Calculated properties

Task: estimate the DFT (PBEsol) result for MgZrPt (P-62m, #189).
Answer: bulk modulus 130 GPa

Q: What does PBEsol+DMFT give for Li5MnPt6 (Immm, #71) (remark: not the ground state)?
A: The largest lasting moment of a d shell in the paramagnet is 3.940 μB and the largest instantaneous moment of a d shell is 4.045 μB.

Task: estimate the WC result for BaZrIrAl (F-43m, #216) (remark: without LO-TO splitting).
Answer: highest zone-center phonon 231 cm⁻¹

Task: estimate the HSE06 hybrid DFT result for LiFeI4 (P2/m, #10) (spins ferromagnetic).
Answer: largest spin moment on one atom 3.902 μB

Q: What does HSE06 hybrid DFT give for Pb2HgS2Cl2 (C2/m, #12)?
A: The volume is 31.6 Å³ per atom.

Q: What does r2SCAN meta-GGA give for K7Ag5Sb4O16 (P2, #3)?
A: The formation energy is -1.36 eV per atom.

Task: estimate the HSE06 hybrid DFT result for MgHg4STe4 (Imm2, #44).
Answer: calculated smallest direct gap 0.296 eV

Q: What does HSE06 hybrid DFT give for Pb2HgSnTe4 (R3m, #160) (remark: doubtful: it includes the strain energy of another functional's geometry)?
A: The formation energy is -0.29 eV per atom.

Task: estimate the PBEsol+DMFT result for VMnPt4Al2 (P4mm).
Answer: largest lasting moment of a d shell in the paramagnet 3.613 μB and largest instantaneous moment of a d shell 3.753 μB

Task: estimate the PBEsol+DMFT result for Ni2Cu2Al3 (I4mm, #107).
Answer: largest lasting moment of a d shell in the paramagnet 0.048 μB, largest instantaneous moment of a d shell 0.933 μB and mass enhancement of the quasiparticles 1.118

Task: estimate the SCAN result for IrRhSn4 (P4/mmm, #123).
Answer: volume 20.8 Å³ per atom

Q: What does HSE06 hybrid DFT give for Hg2Mg3SSe4 (R3m, #160) (+2.4% uniaxial strain along [0001], other dimensions held)?
A: The calculated smallest direct gap is 0.990 eV, the energy relative to the unstrained cell is 3.991 meV/atom and the uniaxial stress, positive in tension is 1.982 GPa.

Q: What does DFT (PBEsol) give for CrPt3 (P63/mmc) (spins parallel)?
A: The lattice constant a is 5.453 Å, the lattice constant c is 4.461 Å, the density is 18.42 g/cm³ and the mean distance to the nearest neighbour is 2.707 Å.

Task: estimate the r²SCAN+D3(BJ) result for As2SSe2 (R-3m).
Answer: formation energy -0.12 eV per atom

Q: What does DFT (PBEsol) give for Ni5Ag3In4 (P3m1, #156) (+3% uniaxial strain along [11-20])?
A: The volume is 15.2 Å³ per atom.

Task: estimate the DFT-LDA result for Li5SbO5 (C2/m) (on the lattice of Li5BiO5) (remark: doubtful).
Answer: hole mass (harmonic mean over directions) 2.268 m_e